HSE06 with spin–orbit coupling run on CuP4N7 in Pmn21, electrons finished: thermopower S with 1e+18 carriers/cm³ at 300 K = -676 μV K⁻¹, thermopower S with 1e+19 carriers/cm³ at 300 K = -478 μV K⁻¹, thermopower S with 1e+20 carriers/cm³ at 300 K = -286 μV K⁻¹, thermopower S with 1e+21 carriers/cm³ at 300 K = -118 μV K⁻¹
r2SCAN with spin–orbit coupling run on Cu2HgSnTeS3 in Cm, #8, negative charge carriers (e⁻) (remark: The undoped crystal's own electrons and holes change the coefficient by 10 μV/K or more up to 10¹⁸ per cm³ at 300 K, up to 10¹⁹ at 600 K and up to 10²⁰ at 900 K, and the second set's often at heavier doping and lower temperature too. Those values hang on the gap, and on giving electrons and holes the same relaxation time. r2SCAN usually makes a gap too narrow. HSE06 gives these bands a gap of 0.51 eV) finished: thermopower S with 1e+18 carriers/cm³ at 300 K = -70 μV K⁻¹, thermopower S with 1e+19 carriers/cm³ at 300 K = -83 μV K⁻¹, thermopower S with 1e+20 carriers/cm³ at 300 K = -45 μV K⁻¹
r2SCAN with spin–orbit coupling run on TaRhGe in Pnma, #62, hole carriers (remark: The undoped crystal's own electrons and holes change the coefficient by 10 μV/K or more up to 10²¹ per cm³ at 300 K, up to 10²¹ at 600 K and up to 10²¹ at 900 K, and the second set's often at heavier doping and lower temperature too. Those values hang on the overlap, and on giving electrons and holes the same relaxation time. HSE06 gives these bands no gap) finished: thermopower S with 1e+18 carriers/cm³ at 300 K = 19 μV K⁻¹, thermopower S with 1e+19 carriers/cm³ at 300 K = 19 μV K⁻¹, thermopower S with 1e+20 carriers/cm³ at 300 K = 22 μV K⁻¹, thermopower S with 1e+21 carriers/cm³ at 300 K = 23 μV K⁻¹
r2SCAN with spin–orbit coupling run on KSb4F13 in I4/m, #87, negative charge carriers (e⁻) finished: thermopower S with 1e+18 carriers/cm³ at 300 K = -627 μV K⁻¹, thermopower S with 1e+19 carriers/cm³ at 300 K = -430 μV K⁻¹, thermopower S with 1e+20 carriers/cm³ at 300 K = -239 μV K⁻¹, thermopower S with 1e+21 carriers/cm³ at 300 K = -80 μV K⁻¹
HSE06 with spin–orbit coupling run on LiSi2N3 in Cmc21, #36, negative charge carriers (e⁻) finished: thermopower S with 1e+18 carriers/cm³ at 300 K = -492 μV K⁻¹, thermopower S with 1e+19 carriers/cm³ at 300 K = -297 μV K⁻¹, thermopower S with 1e+20 carriers/cm³ at 300 K = -147 μV K⁻¹, thermopower S with 1e+21 carriers/cm³ at 300 K = -100 μV K⁻¹
HSE06 with spin–orbit coupling run on Ag2PdP2O7 in C2/c, electrons finished: thermopower S with 1e+18 carriers/cm³ at 300 K = -647 μV K⁻¹, thermopower S with 1e+19 carriers/cm³ at 300 K = -449 μV K⁻¹, thermopower S with 1e+20 carriers/cm³ at 300 K = -253 μV K⁻¹, thermopower S with 1e+21 carriers/cm³ at 300 K = -82 μV K⁻¹
HSE06 with spin–orbit coupling run on tantalum trisulfide (TaS3) in P21/m, #11, hole carriers finished: thermopower S with 1e+18 carriers/cm³ at 300 K = 620 μV K⁻¹, thermopower S with 1e+19 carriers/cm³ at 300 K = 422 μV K⁻¹, thermopower S with 1e+20 carriers/cm³ at 300 K = 231 μV K⁻¹, thermopower S with 1e+21 carriers/cm³ at 300 K = 73 μV K⁻¹
r2SCAN with spin–orbit coupling run on lithium hexahydroxoplatinate(IV) (Li2Pt(OH)6) in P-3, #147, hole carriers (remark: The holes are so heavy that they may hop rather than move in bands, which the calculation assumes) finished: thermopower S with 1e+18 carriers/cm³ at 300 K = 819 μV K⁻¹, thermopower S with 1e+19 carriers/cm³ at 300 K = 621 μV K⁻¹, thermopower S with 1e+20 carriers/cm³ at 300 K = 422 μV K⁻¹, thermopower S with 1e+21 carriers/cm³ at 300 K = 222 μV K⁻¹
r2SCAN with spin–orbit coupling run on CuAu-ordered copper aluminum diselenide in P-4m2, #115, hole carriers finished: thermopower S with 1e+18 carriers/cm³ at 300 K = 497 μV K⁻¹, thermopower S with 1e+19 carriers/cm³ at 300 K = 308 μV K⁻¹, thermopower S with 1e+20 carriers/cm³ at 300 K = 159 μV K⁻¹, thermopower S with 1e+21 carriers/cm³ at 300 K = 58 μV K⁻¹
r2SCAN with spin–orbit coupling run on LiAsSe2 in Cc, electrons (remark: The undoped crystal's own electrons and holes change the coefficient by 10 μV/K or more up to 10¹⁸ per cm³ at 900 K, and the second set's often at heavier doping and lower temperature too. Those values hang on the gap, and on giving electrons and holes the same relaxation time. r2SCAN usually makes a gap too narrow. HSE06 gives these bands a gap of 1.21 eV) finished: thermopower S with 1e+18 carriers/cm³ at 300 K = -510 μV K⁻¹, thermopower S with 1e+19 carriers/cm³ at 300 K = -315 μV K⁻¹, thermopower S with 1e+20 carriers/cm³ at 300 K = -136 μV K⁻¹, thermopower S with 1e+21 carriers/cm³ at 300 K = -28 μV K⁻¹
r2SCAN with spin–orbit coupling run on BaCuScTe3 in Cmcm, #63, negative charge carriers (e⁻) (remark: The undoped crystal's own electrons and holes change the coefficient by 10 μV/K or more up to 10¹⁸ per cm³ at 300 K, up to 10¹⁹ at 600 K and up to 10²⁰ at 900 K, and the second set's often at heavier doping and lower temperature too. Those values, of which some even have their sign reversed, hang on the gap, and on giving electrons and holes the same relaxation time. r2SCAN usually makes a gap too narrow. HSE06 gives these bands a gap of 0.60 eV) finished: thermopower S with 1e+18 carriers/cm³ at 300 K = -432 μV K⁻¹, thermopower S with 1e+19 carriers/cm³ at 300 K = -250 μV K⁻¹, thermopower S with 1e+20 carriers/cm³ at 300 K = -93 μV K⁻¹, thermopower S with 1e+21 carriers/cm³ at 300 K = -29 μV K⁻¹
r2SCAN with spin–orbit coupling run on MgP2 in Cmce, #64, negative charge carriers (e⁻) finished: thermopower S with 1e+18 carriers/cm³ at 300 K = -294 μV K⁻¹, thermopower S with 1e+19 carriers/cm³ at 300 K = -123 μV K⁻¹, thermopower S with 1e+20 carriers/cm³ at 300 K = -52 μV K⁻¹